Simulation summary

Cs4Ti3Cl10 (Cmce) was studied in r²SCAN+U, where its net moment equals 0.00 μB per atom.

Within r²SCAN+rVV10, ThTe₂ (thorium ditelluride) (#164) is found to have a density of 6.74 g/cm³, an energy above competing phases of 79 meV/atom and a cohesive energy of 5.13 eV/atom.